gaseous Sb(SH)2, name: bis(sulfanyl)antimony by G0W0@ωB97X-D3(BJ)//ωB97X-D3(BJ) (remark: not checked against measurements) -> binding energy of occupied level 7 (counted from the highest, with levels of like energy grouped) 11.7 eV, binding energy of occupied level 8 (counted from the highest, with levels of like energy grouped) 13.7 eV, binding energy of occupied level 9 (counted from the highest, with levels of like energy grouped) 14.2 eV, binding energy of occupied level 10 (counted from the highest, with levels of like energy grouped) 16.7 eV, binding energy of occupied level 11 (counted from the highest, with levels of like energy grouped) 17.4 eV, binding energy of occupied level 12 (counted from the highest, with levels of like energy grouped) 22.3 eV
rhombohedral indium gallium zinc oxide in R3m, Ce-for-Zn substitution, orientationally averaged, ordered configuration, 1×10²⁰ cm⁻³ defects in the +2 charge state, without scattering by free carriers by HSE06 (partly with r²SCAN force constants) + T-matrix and Boltzmann transport (remark: the same calculation in r2SCAN missed its lab check on dopants that give free carriers; the defect's scattering is probably a little low; the real, disordered material conducts heat much less well; probably a little high, from the phonon mesh) -> reduction of the lattice thermal conductivity at 300 K 39 %, added thermal resistivity at 300 K 26 m K/kW
amorphous Ga-Zn oxide (Ga:Zn = 1:5), Zn atom (bonded to 4 O; 2.72 Å from the defect) at an O vacancy (charge 0; the missing O was bonded to 1 Ga and 2 Zn; nearest metals Zn at 1.6 Å, Zn at 1.6 Å, Ga at 2.4 Å, Zn at 2.7 Å and Zn at 2.8 Å) by DFT-r2SCAN (remark: such values missed their lab check; a learned potential made the glass) -> quadrupole coupling C_Q of ⁶⁷Zn -16.0 MHz, field-gradient asymmetry η 0.54
interstitial O near the interface of amorphous HfO2 on amorphous In2O3, 2.5 Å into the amorphous HfO2 from interface 1, bonded to 2 Hf + 1 O at charge +2, bonded to 3 Hf at charge -2 by DFT-HSE06 (remark: one site in one model; a metastable level; includes a wider rearrangement of the stack; the defect moves or rebonds away from this site; not converged with the cell's size; its depth differs with its charge; this method missed its lab check; includes rebonding) -> mass-weighted displacement ΔQ between the charge states (-1/-2) 28.0 amu^½ Å